Simulation summary

Compound	Symmetry	Case	Functional	Remark	Result
Si2Sn	P3m1	+1.2% biaxial strain in the (0001) plane	GFN1-xTB (tight binding)	-	energy relative to the unstrained structure 2.737 meV/atom; half-trace of the in-plane stress tensor (compression negative) 1.416 GPa
AsLa2Te	R-3m	+1% biaxial strain in the (11-20) plane, other dimensions held	HSE06 hybrid DFT	-	lowest ω_opt(Γ) (< 0 if imaginary) 94.08 cm-1
AlAs2In2Sb	P3m1	-	HSE06 hybrid DFT	-	ΔE_f -0.3 eV atom⁻¹
Al2In3Zr3	P-62m	-	SevenNet-l3i5 (machine-learned potential)	doubtful: it relaxed to a cell whose proportions differ from the given one's by over 8%; without LO-TO splitting	highest phonon wavenumber at q = 0 (without LO–TO splitting) 288 cm-1